Simulation summary

r²SCAN+rVV10 predicts that CsPd5BiS2 (space group Amm2, orthorhombic) has a difference between the maximum and minimum plasma frequencies of 4.18 eV.

r²SCAN+rVV10 predicts that La2TeI2 (space group P-3m1) has a difference between the maximum and minimum plasma frequencies of 2.87 eV.

r²SCAN+rVV10 predicts that CaTl3O (space group P4/mmm, tetragonal) has a difference between the maximum and minimum plasma frequencies of 7.35 eV.

r²SCAN+rVV10 gives Li7F (space group R-3m, rhombohedral) a difference between the maximum and minimum plasma frequencies of 6.43 eV.

r²SCAN+rVV10 gives Tl2MgCl2 (space group P-3m1, trigonal) a difference between the maximum and minimum plasma frequencies of 5.95 eV.

r²SCAN+rVV10 gives Nd2SbTe3 (space group Pccm) a difference between the maximum and minimum plasma frequencies of 5.34 eV.

r²SCAN+rVV10 gives NaCu4S4 (space group P-3m1) a difference between the maximum and minimum plasma frequencies of 3.26 eV.

r²SCAN+rVV10 gives Li6Al5H5 (space group R-3m, rhombohedral) a difference between the maximum and minimum plasma frequencies of 5.80 eV.